DFT results

compound	case	theory	remark	I_IR per cell (E ⊥ surface) [km/mol]
Si(001)-(2×1) surface terminated with hydrogen except at the reaction site	band of the Ge-H stretch of GeH bonded to three Si (one mode per cell) at the reacting site after the step Cl* + H* → HCl(g) (with one atom from each of two neighbouring top atoms that aren't dimerised (SiH-Cl and GeH-H); each site atom also has an outer H), supercell cross-section 2.4 nm²	r2SCAN+rVV10	not checked against measurements; this method's intensities are noisy on Si and Ge, and weak ones by twofold or more; the product may have lower forms	27